DFT results

r2SCAN+SOC gives the Va_As⁰ defect in Sc₂AsSe (P4/mmm, #123) (32-atom cell, from the pure elements) (remark: doubtful: it includes the strain energy of another functional's geometry) a formation energy of 3.76 eV. r2SCAN predicts that the Sn_Ge⁰ defect (site 2 of 7) in ordered Sn₀.₃₇₅Ge₀.₄₃₇₅Si₀.₁₈₇₅ (Pm, #6) (32-atom cell, from the pure elements) has a formation energy of -0.07 eV. SevenNet-0 (machine-learned potential) predicts that the Ni_Pd⁰ defect in PdNi₂InSb (P3m1, #156) (30-atom cell, from the pure elements) has a formation energy of 0.69 eV. MS-PBEl gives the Va_Pt⁰ defect (4-fold site) in Y₂Pt₃AuGa₄ (P-4m2, #115) (30-atom cell, from the pure elements) (remark: doubtful: it includes the strain energy of another functional's geometry) a formation energy of 1.64 eV. PBEsol gives the Hᵢ⁰ defect in Y₂MnNiO₆ (C2/m, #12) (40-atom cell, from the pure elements) a formation energy of 3.03 eV. PET-OMAD-S (machine-learned potential) gives the Va_Ag⁰ defect in Ba₂AgZn₄Ge₃ (P-4m2, #115) (40-atom cell, from the pure elements) a formation energy of 0.38 eV. PET-OMat-S (machine-learned potential) predicts that the Te_Se⁰ defect (site 3 of 4) in MgZn₂Se₂Te (P3m1, #156) (48-atom cell, from the pure elements) has a formation energy of 0.90 eV. r2SCAN predicts that a neutral Ir vacancy (next to 2 Ga and 10 Ir) in Ir2Ga (P2/m) (24-atom cell, Ga-rich) has a formation energy of 1.26 eV. HSE06 gives a neutral Ta vacancy (8-fold site) in Ta2Ru3IrAl2 (P4mm) (32-atom cell, from the pure elements) (remark: doubtful: it includes the strain energy of another functional's geometry) a formation energy of 3.21 eV. SevenNet-0 (machine-learned potential) gives the Te_Pb⁰ defect (site 2 of 4) in Pb₇SeTe₆ (I4/mmm, #139) (28-atom cell, from the pure elements) a formation energy of 1.11 eV. rSCAN gives the Nb_In⁰ defect in NbV₄In (F-43m, #216) (24-atom cell, from the pure elements) (remark: doubtful: it includes the strain energy of another functional's geometry) a formation energy of -0.56 eV. HSE06 predicts that a neutral B vacancy in a sheet of B2S2O9 (52-atom cell, from the pure elements) (remark: doubtful: it includes the strain energy of another functional's geometry) has a formation energy of 11.68 eV.